## InGaP2 (P3m1), (0001) plane strained biaxially by -3%
r2SCAN meta-GGA results
strain energy: 23.61 meV atom⁻¹
⟨σ_∥⟩ (tension positive): -5.609 GPa

## WS3 (Pm-3m), +1% uniaxial deformation along [111], cell otherwise fixed
TM results
strain energy: 0.985 meV atom⁻¹
uniaxial stress (tension positive): 1.325 GPa

## Ti3Ni2Zn (P4/mmm), +2.25% shear strain between [001] and [110]
PET-OMat-S (machine-learned potential) results
strain energy: 1.240 meV atom⁻¹
shearing stress (τ): 1.240 GPa

## BaPbSn2O6 (Amm2), (001) plane strained biaxially by +1%
r2SCAN meta-GGA results
strain energy: 2.178 meV atom⁻¹
⟨σ_∥⟩ (tension positive): 2.634 GPa

## In3Ga4Sb4As3 (R3m), +1.2% biaxial strain in the (0001) plane
r2SCAN meta-GGA results
strain energy: 2.778 meV atom⁻¹
⟨σ_∥⟩ (tension positive): 1.312 GPa

## Co6PtGe4 (P3m1), (0001)-plane biaxial strain: +3%, cell clamped out of plane
r2SCAN meta-GGA results
remark: doubtful
strain energy: 26.24 meV atom⁻¹
⟨σ_∥⟩ (tension positive): 9.571 GPa

## LaCe2Fe3Ge9 (Fmm2), +1% biaxial strain in the (001) plane
PET-OMat-S (machine-learned potential) results
strain energy: 2.145 meV atom⁻¹
⟨σ_∥⟩ (tension positive): 1.783 GPa

## Pb6CdSTe6 (R3m), (0001) plane strained biaxially by -1%
DFT (PBEsol) results
strain energy: 1.317 meV atom⁻¹
⟨σ_∥⟩ (tension positive): -0.659 GPa

## Mg2Cd3ZnS6 (P2/m), -3% uniaxial deformation along [001], cell otherwise fixed
DFT (PBEsol) results
strain energy: 7.270 meV atom⁻¹
uniaxial stress (tension positive): -4.117 GPa

## cubic perovskite SrNbO3, (001) plane strained biaxially by +1%
MACE-MPA-0 (machine-learned potential) results
strain energy: 3.043 meV atom⁻¹
⟨σ_∥⟩ (tension positive): 3.508 GPa

## laitakarite (Bi4Se3), ε_[11-20] = +2.4%, uniaxial
vdW-DF3-opt2 results
strain energy: 2.248 meV atom⁻¹
uniaxial stress (tension positive): 1.070 GPa

## InGa3Al3As7 (R3m), (0001) plane strained biaxially by -0.75%
PET-OMat-S+D3(BJ) (machine-learned potential) results
strain energy: 1.250 meV atom⁻¹
⟨σ_∥⟩ (tension positive): -1.136 GPa